With HSE, we obtain for a complex of P on the Si site and F on the O site (P_Si–F_O) in α-quartz silica (charge -1, spin 1/2, about C1 symmetry, nucleus: O with 2 Si at 1.59 to 1.71 Å, 2.98 Å from the atom with the most spin) (remark: this charge is never the stable one) an isotropic ¹⁷O hyperfine coupling a of -58.8 MHz, an axial ¹⁷O hyperfine coupling b (A∥ = a + 2b) of -3.08 MHz, a quadrupole coupling eQVzz/h of ¹⁷O of -5.66 MHz, a field-gradient asymmetry η of 0.04, a net spin on the atom (in its Voronoi cell) of 0.028 electrons and a net s spin on the atom (in its PAW sphere) of 0.006 electrons. Calculations on F on O's site next to N on O's site in monoclinic HfO2 (space group P21/c) (charge +1, spin 1/2, on the O site with 3 Hf at a mean 2.08 Å and the O site with 3 Hf at a mean 2.08 Å, about C1 symmetry, nucleus: O with 3 Hf at 2.03 to 2.15 Å, 2.72 Å from the atom with the most spin) with HSE (remark: this charge is never the stable one) yield an isotropic ¹⁷O hyperfine coupling a of -15.5 MHz, an axial ¹⁷O hyperfine coupling b (A∥ = a + 2b) of -7.19 MHz, a quadrupole coupling eQVzz/h of ¹⁷O of 1.00 MHz, a field-gradient asymmetry η of 0.78, a net spin on the atom (in its Voronoi cell) of 0.042 electrons and a net s spin on the atom (in its PAW sphere) of 0.002 electrons. With PBEsol on HSE06 geometries, we obtain for Mg on Ga's site next to a vacancy of O in beta-Ga2O3 (space group C2/m) (charge 0, spin 1/2, on the O site with 3 Ga at a mean 1.91 Å and the Ga site with 6 O at a mean 2.00 Å, about C1 symmetry, nucleus: O with 3 Ga at 1.84 to 1.95 Å, 1.84 Å from the atom with the most spin) (remark: this charge is never the stable one) an isotropic ¹⁷O hyperfine coupling a of -44.4 MHz, an axial ¹⁷O hyperfine coupling b (A∥ = a + 2b) of -9.30 MHz, a quadrupole coupling eQVzz/h of ¹⁷O of 6.63 MHz and a net spin on the atom (in its Voronoi cell) of 0.060 electrons. Calculations on a complex of a vacant Al site and C on the Al site (Va_Al–C_Al) in sapphire (aluminum oxide) (charge 0, spin 1, about C1 symmetry, nucleus: O with 4 Al at 1.86 to 2.04 Å, 6.26 Å from the atom with the most spin) with PBEsol on HSE06 geometries (remark: the ground state is unsure) yield an isotropic ¹⁷O hyperfine coupling a of -8.07 MHz, an axial ¹⁷O hyperfine coupling b (A∥ = a + 2b) of -10.4 MHz, a quadrupole coupling eQVzz/h of ¹⁷O of 2.89 MHz and a net spin on the atom (in its Voronoi cell) of 0.126 electrons.